Crystal; Symmetry; System; measured; Method; Remark; Result
MoSiO₄; Cmmm; (100) surface, film 6.3 angstroms in thickness; -; DFT (PBEsol); -; specific surface energy 1.0 J m-2
Fe₂CoNiB₄; Pm; molybdenum incorporated on the iron sublattice (site 1 of 2), 1-in-8 replacement; -; DFT (PBE); -; ΔE_sub 0.7 eV
ordered Al₀.₅Ga₁.₅O₃; Cm; -; -; DFT (PBE); doubtful: it includes the strain energy of another functional's geometry; enthalpy of mixing ΔH_mix from the C2/m end members Ga₂O₃ and Al₂O₃ 13.88 meV/atom
rock-salt cesium chloride; -; (110) surface, film 9.7 angstroms in thickness; CsCl (Pm-3m): ionisation energy 7.71 eV (photoelectric threshold); DFT (PBE); -; VBM depth below vacuum 5.5 eV
Si2GeSn; R3m; -; -; DFT (PBE); -; "unit-cell parameter a 4.111 angstrom; unit-cell edge length c 20.33 angstrom; mass density 4.144 g/cm³; average nearest-neighbour interatomic distance 2.473 angstrom; minimum interatomic distance excluding H atoms 2.414 angstrom"
Ni₂MnIn; Fm3̄m; (110) surface, film 4.3 angstroms in thickness; -; MACE-MPA-0 (machine-learned potential); -; specific surface energy 1.2 J m-2
Sc₃GaO₆; R3; -; -; DFT (PBEsol); -; "unit-cell parameter a 5.245 angstrom; unit-cell edge length c 13.99 angstrom; mass density 4.495 g/cm³; average nearest-neighbour interatomic distance 2.009 angstrom; Sc–neighbour distance averaged over the 6 closest atoms 2.119 angstrom"
AgBi₂S₃Br; P2₁/m; (010) surface, film 6.0 angstroms in thickness; -; HSE06@PBE; -; electron affinity 4.5 eV